DFT results

monoclinic zirconium oxide, $\mathrm{Ba_{Zr}}$ center, charge -1, spin 1/2, about C1 symmetry, nucleus: Zr with 7 O at 1.99 to 2.36 Å, 2.29 Å from the atom with the most spin / DD-PBE0 on HSE06 geometries (remark: this charge is never the stable one; the isotropic part lacks core polarization) / axial ⁹¹Zr hyperfine coupling b (A∥ = a + 2b): -0.41 MHz